Simulation summary

Q: What does r²SCAN+rVV10 give for boron-doped wurtzite AlN (25% of cation sites) with dopants filling consecutive basal planes in turn (unstrained Al36B12N48 supercell) (remark: not checked against measurements)?
A: The lattice constant a is 3.091 Å and the lattice constant c is 4.723 Å.

Task: estimate the r2SCAN result for layered hexagonal AlN alloyed with Mg and Ta (25% and 12.5% of the cation sublattice, respectively), flat layers imposed (lattice-matched in plane to wurtzite (0001), biaxially strained by -1%, one SQS supercell (Al30Mg12Ta6N48)) (remark: not checked against measurements).
Answer: lattice constant a 3.189 Å and lattice constant c 4.538 Å

Q: What does r2SCAN give for aluminum- and cerium-doped Pca2_1 Hf0.5Zr0.5O2 with the two dopants on 6.25% and 3.12% of the cation sites respectively and 1.56% of the O sites vacant for charge compensation (zero stress, one Zr15Hf14Al2CeO63 special quasirandom structure (SQS)) (remark: not checked against measurements)?
A: The lattice constant a is 5.266 Å, the lattice constant b is 5.044 Å and the lattice constant c is 5.065 Å.

Q: What does LDA give for cubic rocksalt (B1) GaN doped with zirconium on 6.25% of the cation sites, charge-balanced by vacancies on 2.08% of the cation sites (zero stress, one Ga44Zr3N48 special quasirandom structure (SQS)) (remark: not checked against measurements)?
A: The lattice constant a is 4.214 Å.

Task: estimate the r²SCAN+rVV10 result for NaCl-type SrO (stress-free, space group Fm-3m, pseudocubic axes a ≤ b ≤ c).
Answer: lattice constant a 5.142 Å, lattice constant b 5.142 Å, lattice constant c 5.142 Å and volume per formula unit 33.99 Å³

Q: What does PBEsol give for polar o-Hf0.5Zr0.5O2 with 6.25% of the cations replaced by Ge ((111) film, equibiaxial strain 0%, one SQS realization, cell contents Hf15Zr15Ge2O64) (remark: not checked against measurements)?
A: The lattice constant a is 5.274 Å, the lattice constant b is 5.006 Å and the lattice constant c is 5.038 Å.

Q: What does r²SCAN+rVV10 give for Zn-Si codoped zincblende Al0.75Sc0.25N with 8.33% and 8.33% of the cations replaced, respectively (zero stress, one Al28Sc12Si4Zn4N48 special quasirandom structure (SQS)) (remark: not checked against measurements)?
A: The lattice constant a is 4.489 Å.

Task: estimate the r²SCAN+rVV10 result for wurtzite GaN ((0001) film at +3% biaxial strain) (remark: not checked against measurements).
Answer: lattice constant a 3.272 Å and lattice constant c 5.100 Å